Computed values

Formula; Case; Theory; Remark; Shortest bond from adsorbate N to surface Hf [Å]; Shortest bond from adsorbate Hf to surface O [Å]; Shortest H···N hydrogen-bond distance (surface O-H donor) [Å]; Largest adsorption-induced change in Hf-N bond length [Å]; Largest adsorption-induced change in C-N bond length [Å]
Hf(NMe2)4 adsorbed on amorphous HfO2 with 6.7 OH per nm²; molecular adsorbate, areal density 0.84 nm⁻²; r2SCAN+rVV10; "one small patch, and a learned potential made the glass; at best metastable, as a reacted form is lower in r2SCAN+rVV10; a bond of the surface opens"; 2.33; 2.13; 1.87; 0.226; 0.019